Computed values

When a surface Ru atom (bonded to 6 Al and 4 Ru, and to C of the adsorbate; 0.1 Å above the adsorbate-free surface's top heavy atom; one of 2 alike) beside intact adsorbed CoCp(CO)2 on clean RuAl(110) slab (coverage 1.00 per nm²) is calculated with r²SCAN on r²SCAN+rVV10 geometries, the ground-state partial charge on Ru from Bader analysis is -1.26 e and the net Bader charge of the core-ionized ruthenium atom, core-hole charge included is -1.22 e.

We ran r²SCAN on r²SCAN+rVV10 geometries on a surface Ru atom (bonded to 9 Ru, and to Mo of the adsorbate; 0.1 Å above the adsorbate-free surface's top heavy atom) beside the adsorbed product of the step MoF6 → MoF5* + F* on bare (0001)-oriented ruthenium surface (coverage 0.99 per nm²) (remark: the product may have lower forms) and found that its ground-state partial charge on Ru from Bader analysis is -0.13 e and its net Bader charge of the core-ionized ruthenium atom, core-hole charge included is -0.43 e.